Computed values

Compound  Space group  Case  measured  Method  Result
CoCuPdSn  P3m1, no. 156  -  -  DFT-PBEsol  D_calc 9.108 g/cc; mean nearest-neighbour distance 2.431 Å; lattice parameter along the a axis 3.876 Å; c lattice constant 4.870 Å; average Pd-site bond length (6 nearest neighbors) 2.535 Å
CHfRu  P-62m, no. 189  -  -  DFT-PBE  D_calc 12.87 g/cc; mean nearest-neighbour distance 2.371 Å; lattice parameter along the a axis 6.305 Å; c lattice constant 3.279 Å; average Hf-site bond length (11 nearest neighbors) 2.665 Å
ordered GaP0.25Sb0.75  Amm2, no. 38  -  -  DFT-PBE  D_calc 5.073 g/cc; mean nearest-neighbour distance 2.547 Å; lattice parameter along the a axis 4.273 Å; b-axis length 8.550 Å; c lattice constant 12.10 Å; average P-site bond length (4 nearest neighbors) 2.493 Å
tungsten diphosphide (WP2)  Pa-3, no. 205  -  WP2 (phase not stated): density = 9.17 g/cm³ (X-ray)  DFT-r2SCAN  D_calc 7.870 g/cc; mean nearest-neighbour distance 2.339 Å; lattice parameter along the a axis 5.920 Å; d_min(W–any atom) 2.484 Å
cubic cesium cadmium chloride  Pm-3m, no. 221  +3% (001) biaxial strain  unstrained CsCdCl3 (P63/mmc): density = 3.96 g/cm³ (single crystal, measured density)  DFT-PBE  D_calc 3.720 g/cc; mean nearest-neighbour distance 2.898 Å; shortest Cl–neighbor distance in the first coordination shell 2.610 Å; longest Cl–neighbour distance in the first coordination sphere 2.742 Å; strain perpendicular to the (001) plane -1.973 %
MoSiTi  P3m1, no. 156  -  -  DFT-PBEsol  D_calc 6.123 g/cc; mean nearest-neighbour distance 2.533 Å; lattice parameter along the a axis 3.095 Å; c lattice constant 5.618 Å; average Si-site bond length (6 nearest neighbors) 2.555 Å
B3InN2P2  Cm, no. 8  -  -  rev-vdW-DF2  D_calc 4.359 g/cc; mean nearest-neighbour distance 1.782 Å; lattice parameter along the a axis 11.70 Å; b-axis length 3.139 Å; c lattice constant 5.501 Å; interaxial angle β in the conventional cell 116.6 deg
Hg6S3SeTe2  P31m, no. 157  -  -  DFT-PBE  D_calc 7.360 g/cc; lattice parameter along the a axis 7.657 Å; c lattice constant 7.260 Å; average Hg-site bond length (4 nearest neighbors) 2.716 Å